First-principles data

- Ca4Ga6O13 (I-43m), on the lattice of Ca4Al6O13: HSE12s (remark: without LO-TO splitting) highest phonon wavenumber at q = 0 (without LO–TO splitting) 820 1/cm
- NaSr<sub>2</sub>AgCl<sub>6</sub> (R3, rhombohedral): vdW-DF2 m<sub>e</sub>* 0.48 mₑ
- Hf<sub>2</sub>SiGe (Amm2, orthorhombic), at the lattice parameters of Ti<sub>2</sub>SiGe: MN12-L density of states within about 0.2 eV of the Fermi energy 0.212 states/eV per atom
- 2H-gold, uniaxially strained by +1% along [11-20], zero transverse strain: HSE minimum optical phonon frequency ω<sub>min</sub> at the Γ point (imaginary modes negative) 45.63 1/cm
- argon (Pm-3n, cubic), under an applied pressure of 6 GPa: RS-DDH calculated lowest direct band-gap energy E<sub>dir</sub> 13.34 eV [observed: Ar (fcc, Fm-3m) at ambient pressure: band gap = 14.2 eV]
- ZnSiN2 (R-3m), +1.5% uniaxial strain along [0001]: GGA-PBEsol strain energy 2.522 meV per atom, applied uniaxial stress (σ > 0 for tension) 6.913 GPa
- BaSrSc<sub>2</sub>Se<sub>6</sub> (Cm, monoclinic): r²SCAN volume 29.7 A^3/atom
- mercury(II) telluride (F-43m, cubic), biaxially strained by +1% in the (110) plane: r²SCAN strain energy 1.350 meV per atom, direction-averaged in-plane stress σ<sub>ip</sub> (positive for tension) 0.627 GPa